According to r2SCAN meta-GGA, cubic ruthenium (space group Fm-3m) ([111] tensile test under a steady hydrostatic tensile preload of 2 GPa, otherwise free to deform, stress and strain zeroed after preloading) (remark: past the first instability in r2SCAN) has a shortest Ru-Ru distance (among the unstrained crystal's neighbours, at the highest stress) of 2.62 Å and a longest Ru-Ru distance (among the unstrained crystal's neighbours, at the highest stress) of 2.98 Å. At the RPBE on rescaled r2SCAN geometries level, interstitial C in Ta2N (space group P-31m) (another low site, C next to 6 Ta, host N displaced off the lattice sites, 2.14 Å from the nearest ideal Ta site) (remark: not checked against measurements; the lowest interstitial has a host atom off its site, which may take a high barrier to reach) shows a relative energy (above r2SCAN's most stable site, which has C next to 6 Ta, host N displaced off the lattice sites; without zero-point energy) of 0.07 eV. At the LDA on r2SCAN+rVV10 geometries level, a shorted capacitor of polar (Pca21) Hf0.5Zr0.5O2 (001) between Ta-ended TaN(111) electrodes (8 cation planes thick, ordered alloy, rock-salt TaN strained to fit the film, abrupt single-domain model, polarization counted from cubic fluorite, with 1/2 O added for each outermost cation at its top interface, polarized away from the top interface) (remark: not checked against measurements; an electrode reconstructed; an electrode reconstructed in the reference capacitor; includes any change in the interface's reconstruction) shows an energy change from the stoichiometric interface (relative to O2 at 0 K, uncorrected) of -5.57 eV per O added. According to HSE06 hybrid DFT, the point defect Os_Ga in beta-gallium oxide (charge +1, spin 1, on the Ga site with 6 O at a mean 2.00 Å, about Cs symmetry, nucleus: Os with 6 O at 1.96 to 2.06 Å, part of the defect and with the most spin) (remark: transition-metal guests' couplings missed their lab check; the orbital term is left out, and may be large; the isotropic part lacks core polarization; in a test radical the isotropic part was over 25% off the all-electron value) has an axial ¹⁸⁹Os hyperfine coupling b (A∥ = a + 2b) of 44.6 MHz. At the r2SCAN+rVV10 level, the reaction Si-O + CH3OH → Si-OCH3 + H-O of one molecule with one Si-O bond in methyl-terminated OSG (SiCOH) with Me/Si ≈ 0.33 (Si30C10O55H30 cell) (for cleavage of one 1.62 Å bond selected for a low transition-state energy, where the attacked Si has 4 O neighbors and the departing O has 2 Si neighbors, with an Si–O–Si angle of 122°) (remark: the glass is a bond-switching model; a higher saddle may lie on the way) shows a zero-point correction to the transition-state energy (relative to the free gas and the empty glass) of -0.04 eV. At the r2SCAN+rVV10 level, initially bare GaN(10-10) after substitution of 4.1 N per nm², each by 3 Br (cell area 0.99 nm²) (remark: a rebuilt layer, which a real surface needn't reach) shows a mean Bader charge before the modification (lifted surface Ga bonded to 4 Br of the added atoms) of 1.62 e and a mean Bader charge after the modification (lifted surface Ga bonded to 4 Br of the added atoms) of 1.44 e. According to r2SCAN ΔSCF on HSE06 geometries, a Si atom (bonded to 4 Si at 2.35 to 2.36 Å; 5.8 Å from the defect's centre; 7.2 Å into the Si from the interface) at interstitial H (charge -1; 7.4 Å into the Si from the interface) in a stack of Al2O3/Si(001) (remark: atoms' shifts narrowly missed their lab check; one small model of the interface; the frozen core made Si's shifts 12% too large in test molecules) has a core-level Si 2p binding-energy shift (relative to the same atom without the defect) of -0.27 eV. At the ωB97X-D3(BJ) level, the gas-phase insertion WO2Cl2 + GeH2 → WO2(GeH2Cl)Cl shows a W-Cl distance (reacting bond in the first reactant) of 2.25 Å, a W-Cl Mayer bond order (reacting bond in the first reactant) of 1.09 and a Hirshfeld charge on the W in the first reactant of 0.78 e. According to binary-encounter-Bethe (BEB) theory on G0W0 levels//ωB97X-D3(BJ), gaseous IrHF (name: fluorohydridoiridium) (remark: not checked against measurements; a ground state's spin is unsure) has a peak total electron-impact ionization cross section of 8.60 Å² and an electron energy at the peak of the ionization cross section of 80 eV. According to transition-state theory on r2SCAN+rVV10 with PBEsol's prefactor, a lone Co adatom on stepped Pd(111) at the B step (triangular microfacet) (remark: this method missed its lab check on barriers; the adatom is metastable, as it's lower once it enters or rearranges the surface; the slab's magnetism may be an artefact; only a scale, as the barrier is under 3 kT) has a rate per path of hopping on the terrace (400 °C) of 2.9e+11 s⁻¹. At the r2SCAN + harmonic transition-state theory level, a Si dangling bond (backed by three Si) near the interface of Si2N2O on Si(001) (1.0 Å into the Si from interface 2, total charge 0, reaction: Si• + H2O → Si-OH + H) (remark: one path at one site in one model; the bonds that change differ from those named; the released atom ends up bonded, not free; only H's modes are counted; no tunnelling; not checked against measurements) shows a kinetic isotope effect on the reverse rate, hydrogen over deuterium (at 125 °C) of 2.6 and a kinetic isotope effect on the reverse rate, hydrogen over deuterium (at 400 °C) of 1.9. At the DD-r2SCAN level, the Ge_Si–Va_N complex in β-silicon nitride (minimum-energy configuration at every charge state) (remark: the supercell may bias an open shell's anisotropy; not checked against measurements) shows a lowest principal value of the elastic dipole (positive if it expands the crystal) (charge 0) of -6.5 eV, a middle principal value of the elastic dipole (positive if it expands the crystal) (charge 0) of 1.8 eV and a highest principal value of the elastic dipole (positive if it expands the crystal) (charge 0) of 10.0 eV.